Calculated properties

With r2SCAN+SOC, we obtain for the (100) surface of BaZn2AsSb in P4/nmm (9.7 Å film) (remark: doubtful) a N(E) within ~0.2 eV of EF of 0.300 states/eV per atom.

With DFT (r2SCAN), we obtain for a thin (001)-oriented layer of TaNb₁₁ (approx. thickness 15 Å, Cr instead of the outermost Nb) a N(E) within ~0.2 eV of EF of 1.138 states/eV per atom, an electron spin polarization in an energy window around EF of 6.90 % and a largest on-site spin moment of 3.170 Bohr magnetons.

With DFT (LDA), we obtain for IrCo in P-6m2 a N(E) within ~0.2 eV of EF of 1.532 states/eV per atom, an average Fermi velocity of 3.002 10⁵ m/s, an electron spin polarization in an energy window around EF of 16.26 % and a largest on-site spin moment of 1.372 Bohr magnetons.

With hybrid DFT (HSE06), we obtain for the (110) surface of MnFe2Ge in F-43m (6.0 Å film) a N(E) within ~0.2 eV of EF of 0.214 states/eV per atom, an electron spin polarization in an energy window around EF of -3.27 % and a largest on-site spin moment of 3.932 Bohr magnetons.

With r2SCAN+SOC, we obtain for a Cu₅In(100) slab in Cmmm (7.6 Å slab) (remark: doubtful) a N(E) within ~0.2 eV of EF of 0.333 states/eV per atom.

With HISS, we obtain for Hf₂Ti₂BiSb in I4mm a N(E) within ~0.2 eV of EF of 0.435 states/eV per atom.

Calculations on an AgSn₅(010) slab in Cmmm (22.0 Å slab) with DFT (LDA) (remark: doubtful) yield a N(E) within ~0.2 eV of EF of 0.453 states/eV per atom.

Calculations on a FeNi₄Al(100) slab in C2/m (15.2 Å slab) with hybrid DFT (HSE06) yield a N(E) within ~0.2 eV of EF of 0.278 states/eV per atom, an electron spin polarization in an energy window around EF of -15.69 % and a largest on-site spin moment of 3.409 Bohr magnetons.

With hybrid DFT (HSE06), we obtain for a Ti₃TaRu₂(110) slab in P4/mmm (6.5 Å slab) a N(E) within ~0.2 eV of EF of 0.520 states/eV per atom.

With DFT (PBEsol), we obtain for the (100) surface of YRh2B2C in I4/mmm (9.4 Å film) a N(E) within ~0.2 eV of EF of 0.315 states/eV per atom.

Calculations on a ThFe₂Ge₂(101) slab in I4/mmm (7.5 Å slab) with HSE03 (remark: doubtful: the cells may differ in a second way, such as a distortion that only some of them made, so their differences needn't come from the stated change) yield a N(E) within ~0.2 eV of EF of 0.493 states/eV per atom.

Calculations on a (100) film of Mg2Ag2In (about 8 Å thick (on the ordered crystal's own axes)) with HISS yield a N(E) within ~0.2 eV of EF of 0.353 states/eV per atom.

With DFT (r2SCAN), we obtain for a SrCuAsF(101) slab in P4/nmm (11.0 Å slab) a N(E) within ~0.2 eV of EF of 0.394 states/eV per atom.

Calculations on Sc₂N in P6₃mc with DFT (PBEsol) yield a N(E) within ~0.2 eV of EF of 0.815 states/eV per atom, a GH of 55.24 GPa, a Hill-averaged Young's modulus of 141.0 GPa, a C11 of 238.7 GPa, a C12 of 69.91 GPa and a C13 of 36.09 GPa.

With MS1, we obtain for a VRh₂Pt(100) slab in Ama2 (4.3 Å slab) a N(E) within ~0.2 eV of EF of 1.277 states/eV per atom.

With DFT (r2SCAN), we obtain for a RuCoCu₂Al₆(11-20) slab in P3m1 (4.1 Å slab) a N(E) within ~0.2 eV of EF of 0.659 states/eV per atom.

With optB88-vdW, we obtain for a Sr₂Rh(111) slab in Fm-3m (8.3 Å slab) a N(E) within ~0.2 eV of EF of 0.967 states/eV per atom.

Calculations on a W₂B₃(010) slab in Imm2 (12.3 Å slab) with hybrid DFT (HSE06) yield a N(E) within ~0.2 eV of EF of 0.273 states/eV per atom.

With DFT (r2SCAN), we obtain for the (101) surface of La3V2N6 in I4/mmm (7.6 Å film) a N(E) within ~0.2 eV of EF of 0.239 states/eV per atom.

Calculations on a CoCu₂Al₈(001) slab in C2/m (9.9 Å slab) with DFT (PBEsol) yield a N(E) within ~0.2 eV of EF of 0.290 states/eV per atom.

With HSE12s, we obtain for a Ca₅Au₂(001) slab in C2/c (11.4 Å slab) a N(E) within ~0.2 eV of EF of 0.656 states/eV per atom.

With DFT (PBEsol), we obtain for a (11-20) film of Mn3N (about 8 Å thick) (remark: doubtful) a N(E) within ~0.2 eV of EF of 0.827 states/eV per atom, an electron spin polarization in an energy window around EF of 8.70 % and a largest on-site spin moment of 2.732 Bohr magnetons.

With DFT (r2SCAN), we obtain for an In₄SbSe₃(100) slab in I4/mmm (8.8 Å slab) a N(E) within ~0.2 eV of EF of 0.320 states/eV per atom.

Calculations on a BaSr₂Pd₂(110) slab in Cmc2₁ (13.2 Å slab) with mBEEF yield a N(E) within ~0.2 eV of EF of 0.486 states/eV per atom.

With DFT (r2SCAN), we obtain for a SrRu₂SiP(100) slab in I4mm (6.2 Å slab) a N(E) within ~0.2 eV of EF of 0.665 states/eV per atom.

With DFT (r2SCAN), we obtain for Ti₂Nb₂C₃ in C2/m a N(E) within ~0.2 eV of EF of 0.358 states/eV per atom.

With HSE12s, we obtain for a WPt₅(010) slab in Cmmm (5.9 Å slab) a N(E) within ~0.2 eV of EF of 0.915 states/eV per atom.

Calculations on V₅Cr₃ in P4/mmm with DFT (PBEsol) yield a N(E) within ~0.2 eV of EF of 1.171 states/eV per atom.

With DFT (PBEsol), we obtain for a Sr₂Pd₄P₃(100) slab in I-4m2 (4.2 Å slab) a N(E) within ~0.2 eV of EF of 0.547 states/eV per atom.

With r2SCAN+SOC, we obtain for Ti₂MoAl₃ in Cmmm a N(E) within ~0.2 eV of EF of 0.673 states/eV per atom.

Calculations on a thin (110)-oriented layer of TiRh₈ (around 11 Å thick, {100} surface in the parent cubic setting, substitutional Ru on the outermost Rh sites) with hybrid DFT (HSE06) yield a N(E) within ~0.2 eV of EF of 0.847 states/eV per atom.

Calculations on a thin (11-20)-oriented layer of CaAuAs (thickness: approx. 11 Å, indexing: ordered cell) with DFT (r2SCAN) yield a N(E) within ~0.2 eV of EF of 0.266 states/eV per atom.